Simulation summary

We ran DFT-PBEsol on PdFe4Pt2 (#8) and found that its net magnetization is 1.7 μB/atom.
When ordered MnAlSi0.75Ge0.25 (#107) is calculated with PET-OMat-S (machine-learned potential), the formation energy from the elements is -0.3 eV per atom.
When Zr4PtIn3 (#123) is calculated with hybrid DFT (HSE06), the calculated band gap E_g is 0.0 eV.
We ran DFT-PBEsol on Ca4FeMnNiC5 (#8) and found that its average distance between Ni and its 2 nearest neighbours is 1.800 Å and its average distance between Mn and its 2 nearest neighbours is 1.896 Å.
We ran OFR2 on the neutral v_Zr defect in Zr2AuC (#194) (simulation box of 32 atoms) and found that its electronic DOS in a window of about ±0.4 eV centered on the Fermi energy is 0.691 states/eV per atom.
We ran DFT (r2SCAN) on the C_N defect (next to 1 Al) in Ga2AlNAs2 (#156) (25% C doping) and found that its lattice parameter along the a axis is 3.732 Å, its lattice constant c is 18.69 Å, its ⟨d_NN⟩ at the dopant site is 1.942 Å and its lattice volume change on a per-atom basis is 0.036 %.
When the Hf_Y defect in Y3In3ZrTe8 (#166) (substitution level 1/6) is calculated with DFT (r2SCAN) (remark: doubtful), the total spin moment per cell is 0.037 Bohr magnetons and the maximum site-projected spin moment is 0.023 Bohr magnetons.
When a 2D sheet of LuSbI6 (#5) (1 ML) is calculated with optB88-vdW, the CBM depth below vacuum is 3.6 eV.
When the Ga_Pt defect in fluorite-type PtSn2 (substitution level 1/8) is calculated with PET-OMat-S (machine-learned potential), the substitutional energy is 1.7 eV.
When a (10-10)-oriented ScAuIn surface (#194) (slab thickness = 12.4 Å) is calculated with r²SCAN+SOC, the calculated band gap E_g is 0.0 eV.
When Cu substituting for Ni in VNi2Al (P4/mmm) (1 in 16) is calculated with DFT (r2SCAN), the substitutional energy is 0.7 eV.
When Cu2BiSbS2F4 (Amm2) is calculated with vdW-DF-cx (remark: doubtful: it relaxed to a cell whose proportions differ from the given one's by over 8%), the hole effective mass m_h* harmonically averaged over directions is 3.364 m_e and the energy relative to the composition-weighted average of CuBiSF2 and CuSbSF2 in their Cmcm forms is 1.958 meV atom⁻¹.